Calculations on monoclinic Br7 Ge1 Pt1 Sm1 [C2/m] with r²SCAN+rVV10 yield a formation energy of -1.16 eV/atom. Calculations on alpha-Ta3P with r²SCAN yield a formation energy of -0.67 eV/atom. With r²SCAN, we obtain for orthorhombic In1 Ni6 Pd8 [Fmmm] a formation energy of -0.11 eV/atom. With r²SCAN, we obtain for hexagonal Ca3 Fe1 O5 [P63/mmc] a formation energy of -2.64 eV/atom.